DFT results

When a neutral germanium-site vacancy (V_Ge) (site 2 of 3) in zirconium iron germanide (ZrFe6Ge6) (space group P6/mmm, no. 191) (39 atoms per supercell) is calculated with PBEsol (remark: not the ground state), the mean outward displacement of first-shell atoms from the defect site is 0.001 angstrom and the maximum host-atom displacement Δr_max is 0.115 angstrom. When a neutral Nb vacancy in TiNbCo4 (space group C2/m) (36-atom cell) is calculated with PBEsol, the mean outward displacement of first-shell atoms from the defect site is -0.048 angstrom and the maximum host-atom displacement Δr_max is 0.387 angstrom. We ran r2SCAN on neutral carbon on the nitrogen site (C_N) (site 2 of 3) in V2Ti4C3N3 (space group P3m1, no. 156) (48 atoms per supercell) and found that its mean outward displacement of first-shell atoms from the defect site is -0.009 angstrom. When a neutral scandium-site vacancy (V_Sc) in magnesium scandium manganese sulfide (Mg2Sc3MnS8) (space group R-3m, no. 166) (28 atoms per supercell) is calculated with r2SCAN, the mean outward displacement of first-shell atoms from the defect site is 0.056 angstrom and the maximum host-atom displacement Δr_max is 0.171 angstrom. When a neutral scandium-site vacancy (V_Sc) (8-fold site) in intermetallic Sc3Pt2Au (space group P4/mmm, no. 123) (24 atoms per supercell) is calculated with r2SCAN, the mean outward displacement of first-shell atoms from the defect site is 0.083 angstrom and the maximum host-atom displacement Δr_max is 0.214 angstrom. When neutral copper on the lanthanum site (Cu_La) in intermetallic CaLa2Cu2Al7 (space group C2/m, no. 12) (36 atoms per supercell) is calculated with r2SCAN, the mean outward displacement of first-shell atoms from the defect site is -0.036 angstrom and the maximum host-atom displacement Δr_max is 0.227 angstrom. When neutral cobalt on the nickel site (Co_Ni) (site 2 of 3) in intermetallic CoPt3Ni2 (space group C2/m, no. 12) (36 atoms per supercell) is calculated with r2SCAN, the mean outward displacement of first-shell atoms from the defect site is -0.002 angstrom and the maximum host-atom displacement Δr_max is 0.021 angstrom. We ran r2SCAN on neutral cobalt on the tantalum site (Co_Ta) (next to 12 Co, 2 Nb and 2 Ta) in intermetallic TiTa2NbCo8 (space group Pmm2, no. 25) (24 atoms per supercell) and found that its mean outward displacement of first-shell atoms from the defect site is -0.045 angstrom and its maximum host-atom displacement Δr_max is 0.147 angstrom. When a neutral indium-site vacancy (V_In) (site 1 of 2) in indium aluminum antimonide (In3Al2Sb5) (space group I-4m2, no. 119) (30 atoms per supercell) is calculated with r2SCAN, the mean outward displacement of first-shell atoms from the defect site is -0.417 angstrom and the maximum host-atom displacement Δr_max is 0.424 angstrom. When a neutral Ni-on-Pt antisite in FeCo2PtNi4 (space group P4mm) (32-atom cell) is calculated with r2SCAN, the mean outward displacement of first-shell atoms from the defect site is -0.049 angstrom and the maximum host-atom displacement Δr_max is 0.056 angstrom. We ran r2SCAN on a neutral silver-site vacancy (V_Ag) in intermetallic Au3Ag2 (space group P4/m, no. 83) (30 atoms per supercell) and found that its mean outward displacement of first-shell atoms from the defect site is -0.046 angstrom and its maximum host-atom displacement Δr_max is 0.068 angstrom. When neutral aluminum on the indium site (Al_In) (site 2 of 2) in scandium indium aluminum nitride (ScIn2Al3N6) (space group Cm, no. 8) (36 atoms per supercell) is calculated with r2SCAN, the mean outward displacement of first-shell atoms from the defect site is -0.210 angstrom and the maximum host-atom displacement Δr_max is 0.230 angstrom.